Simulation summary

crystal & system & functional & remark & mixing energy relative to isostructural TaS2 and PtS2 sheets [meV per atom] \\
\hline
Ta3PtS8 (tantalum platinum sulfide) & two-dimensional (2D) nanosheet & WC & doubtful: it includes the strain energy of another functional's geometry & 99.11 \\